DFT results

Within r²SCAN+U, monoclinic Li2NiO3 (C2/m) is found to have a shear modulus of 91.9 GPa, a Young's modulus of 224 GPa, a Poisson ratio of 0.22, a density of 4.24 g/cm³, a hydrostatic bulk modulus of 132 GPa and a universal anisotropy index of 0.40.
cubic TiTaCo2 (Fm-3m) was studied in DFT (r2SCAN), where its nearest neighbours (Ta–Co) equals 2.62 Å and its nearest neighbours (Ti–Co) equals 2.62 Å.
Ag2TeSeS2 (Cc) was studied in r²SCAN shifted to the HSE06 gap, where its refractive index at 589 nm (at 14° from c) equals 3.48, its refractive index at 589 nm (at 10° from a) equals 3.65 and its refractive index at 589 nm (along b) equals 3.71.
Within DFT (r2SCAN), La3Y2Mg3 (Immm) is found to have a field gradient Vzz (Y) of -2.66 ×10²¹ V/m² and a field gradient's asymmetry (Y) of 0.99.